Computed values

| Formula | Symmetry | Case | Method | Remark | EA [eV] |
|---|---|---|---|---|---|
| (010)-oriented B2Ba2CoO6 surface | C2/m, #12 | 7.9 Å film | HSE06 | not the ground state | 1.52 |